compound, case, theory, remark, Bader charge of the reacting Si atom at the transition state [e], Bader charge of the reacting C atom at the transition state [e], Bader charge of the reacting O atom at the transition state [e], Bader charge of the reacting H atom at the transition state [e]
a-SiO2 with 4.1 Si-CH3 groups/nm², "etch step (*O)3Si(CH3) + H2O(g) → (*O)3Si(OH) + CH4(g) (H2O replacing CH3), initial d(Si-O) = 1.61, 1.64, 1.66 Å and d(Si-C) = 1.84 Å at the reacting Si, 1.84 Å bond broken, cell area 1.45 nm²", r2SCAN+rVV10, one patch of a glass that a learned potential made; one site of one small amorphous model; charges from the smooth valence density, 3.17, -0.58, -1.37, 0.53